Computed values

gaseous RhMeCl2, name: dichloro(methyl)rhodium by ωB97X-D3(BJ) (remark: a ground state's spin is unsure) -> zero-point energy 1.053 eV, lowest harmonic wavenumber 43 cm-1, highest harmonic wavenumber 3232 cm-1
gaseous IrOF4⁻, triplet, anion of: tetrafluorooxoiridium by ωB97X-D3(BJ) -> zero-point energy 0.295 eV, lowest harmonic wavenumber 150 cm-1, highest harmonic wavenumber 996 cm-1
gaseous AsH(SiH3)⁺, singlet, rearranged, cation of: hydrido(silyl)arsenic by ωB97X-D3(BJ) -> zero-point energy 0.871 eV, lowest harmonic wavenumber 275 cm-1, highest harmonic wavenumber 2344 cm-1
gaseous GaH2(OtBu)⁻, doublet, anion of: (tert-butoxo)dihydridogallium by ωB97X-D3(BJ) -> zero-point energy 3.733 eV
gaseous Se(OEt)⁺, triplet, cation of: ethoxoselenium by ωB97X-D3(BJ) -> zero-point energy 1.910 eV
gaseous HfCpH⁻, doublet, anion of: (cyclopentadienyl)hydridohafnium by ωB97X-D3(BJ) -> zero-point energy 2.360 eV
gaseous Si(O)H(OH)⁺, doublet, cation of: hydrido(hydroxo)oxosilicon by ωB97X-D3(BJ) -> zero-point energy 0.679 eV, lowest harmonic wavenumber 269 cm-1, highest harmonic wavenumber 3831 cm-1
gaseous GeH2Me2, name: dimethylgermane by ωB97X-D3(BJ) -> zero-point energy 2.434 eV
gaseous RuMeF⁺, quartet, cation of: fluoro(methyl)ruthenium by ωB97X-D3(BJ) -> zero-point energy 1.000 eV, lowest harmonic wavenumber 67 cm-1, highest harmonic wavenumber 3172 cm-1
gaseous InMe3(py)⁻, doublet, anion of: trimethyl(pyridine)indium by ωB97X-D3(BJ) -> zero-point energy 5.218 eV
gaseous WF4(NH2)⁻, triplet, anion of: amidotetrafluorotungsten by ωB97X-D3(BJ) -> zero-point energy 0.901 eV, lowest harmonic wavenumber 126 cm-1, highest harmonic wavenumber 3662 cm-1
gaseous SiCl3(OMe)⁺, doublet, cation of: trichloro(methoxy)silane by ωB97X-D3(BJ) -> zero-point energy 1.234 eV